With AM05, we obtain for InLi3 (Fm-3m) (3 GPa) a density of states N(E) averaged over approximately EF ± 0.2 eV of 0.372 states/eV per atom and an avg. Fermi velocity vF of 8.868 10⁵ m/s. With HSEsol, we obtain for CuAl2-type iron digermanide (+1.6% isotropic strain within the (110) plane) a density of states N(E) averaged over approximately EF ± 0.2 eV of 0.224 states/eV per atom, a spin polarization near EF of 43.24 %, a highest spin moment of any atom of 2.596 Bohr magnetons, a strain energy of 5.765 meV per atom and an avg. in-plane stress (+ = tension) of 3.860 GPa. Measurements on unstrained FeGe2 (I4/mcm) find an ordered moment of 1 μB (for Fe, 4.2 K, approximate).